{"compound": "PbSiF₆", "space_group": "R-3m, No. 166", "method": "DFT-HSE06", "theoretical band gap [eV]": 7.69}
{"compound": "Sr6Ga2Al", "space_group": "Immm", "method": "DFT-r2SCAN", "theoretical band gap [eV]": 0.00}
{"compound": "Cs₃Ca₂USe₆", "space_group": "C2/m, No. 12", "method": "DFT-HSE06", "theoretical band gap [eV]": 2.39}
{"compound": "BaPdCuSb₂", "space_group": "P4/nmm, No. 129", "method": "DFT-r2SCAN", "theoretical band gap [eV]": 0.00}